DFT results

| Formula | Symmetry | Case | Theory | Remark | Result |
|---|---|---|---|---|---|
| PtAg4Sn | C2/m | - | DFT-HSE06 | doubtful | density of states within about 0.2 eV of the Fermi level 0.261 states/eV per atom |
| cubic FeGa | Pm-3m | - | HISS | - | density of states within about 0.2 eV of the Fermi level 0.398 states/eV per atom; spin polarisation near the Fermi level -52.01 % |
| tetragonal Y2CuGa | P4/mmm | - | AM05 | - | density of states within about 0.2 eV of the Fermi level 0.738 states/eV per atom; mean Fermi velocity 3.304 10⁵ m/s |
| orthorhombic ZnRuGa | Pmmm | on the lattice of MgRuGa | SOGGA | - | density of states within about 0.2 eV of the Fermi level 0.545 states/eV per atom; mean Fermi velocity 5.236 10⁵ m/s; Drude plasma energy (mean over directions) 5.474 eV; resistivity times mean free path, ρλ (mean over directions) 11.45 10⁻¹⁶ Ω m² |
| orthorhombic Nb3TiCN2 | Immm | - | DFT-r2SCAN | - | density of states within about 0.2 eV of the Fermi level 0.486 states/eV per atom |
| rhombohedral VPbO2 | R-3m | - | r²SCAN+rVV10 | - | density of states within about 0.2 eV of the Fermi level 0.503 states/eV per atom; mean Fermi velocity 3.073 10⁵ m/s; spin polarisation near the Fermi level 85.29 %; largest spin moment on one atom 1.577 μB |
| rhombohedral Ti2AlN | R3m | - | HISS | - | density of states within about 0.2 eV of the Fermi level 0.319 states/eV per atom; mean Fermi velocity 5.154 10⁵ m/s |
| tetragonal ScZrTi2P2 | I4mm | - | DFT (LDA) | - | density of states within about 0.2 eV of the Fermi level 0.684 states/eV per atom |
| tetragonal MgGa2Ge2 | I4/mmm | - | r²SCAN+SOC | - | density of states within about 0.2 eV of the Fermi level 0.319 states/eV per atom |
| hexagonal CaCuAl | P-62m | - | HISS | - | density of states within about 0.2 eV of the Fermi level 0.389 states/eV per atom |
| HfTeSe | C2/m | at 6 GPa | rVV10 | - | density of states within about 0.2 eV of the Fermi level 0.192 states/eV per atom |
| tetragonal Nb3Zn2In | P4/mmm | on the lattice of Hf3Zn2In | r²SCAN-L | - | density of states within about 0.2 eV of the Fermi level 0.564 states/eV per atom |
| SnNI | P4/nmm | - | optB88-vdW | - | density of states within about 0.2 eV of the Fermi level 0.723 states/eV per atom |
| tetragonal CaMg2Cu3 | P4/mmm | - | DFT-PBEsol | - | density of states within about 0.2 eV of the Fermi level 0.407 states/eV per atom |
| hexagonal Li3AgTe | P6_3/m | - | DFT-HSE06 | - | density of states within about 0.2 eV of the Fermi level 0.274 states/eV per atom |
| tetragonal Co2RhAl | P4/mmm | - | HISS | - | density of states within about 0.2 eV of the Fermi level 0.322 states/eV per atom; spin polarisation near the Fermi level -40.37 %; largest spin moment on one atom 2.073 μB |
| Hf2RhAu3 | P4mm | +1% uniaxial strain along [110], other dimensions held | DFT-HSE06 | - | density of states within about 0.2 eV of the Fermi level 0.347 states/eV per atom; energy relative to the unstrained cell 1.717 meV/atom; uniaxial stress, positive in tension 3.050 GPa |
| tetragonal La2InSi | P4/mmm | - | DFT-PBEsol | - | density of states within about 0.2 eV of the Fermi level 0.650 states/eV per atom; mean Fermi velocity 3.972 10⁵ m/s; shear modulus (Hill average) 30.67 GPa; Young's modulus (Hill average) 78.98 GPa; elastic constant C11 98.08 GPa; elastic constant C12 52.41 GPa |
| tetragonal AuSbSn | P4/nmm | - | DFT-HSE06 | - | density of states within about 0.2 eV of the Fermi level 0.430 states/eV per atom |
| hexagonal ScTi5 | P-62m | - | TM | - | density of states within about 0.2 eV of the Fermi level 0.957 states/eV per atom |
| orthorhombic Hf3InN | Pmmm | - | DFT-r2SCAN | - | density of states within about 0.2 eV of the Fermi level 0.569 states/eV per atom; Drude plasma energy (mean over directions) 3.565 eV; resistivity times mean free path, ρλ (mean over directions) 16.27 10⁻¹⁶ Ω m² |
| trigonal Ti2S | P-3m1 | on the lattice of Zr2S | r²SCAN-L | - | density of states within about 0.2 eV of the Fermi level 0.652 states/eV per atom |
| hexagonal In2Sb | P6_3/mmc | - | LDA (VWN) | doubtful | density of states within about 0.2 eV of the Fermi level 0.375 states/eV per atom |
| orthorhombic Ir2PtCuAl4 | C222 | - | DFT (LDA) | - | density of states within about 0.2 eV of the Fermi level 0.302 states/eV per atom |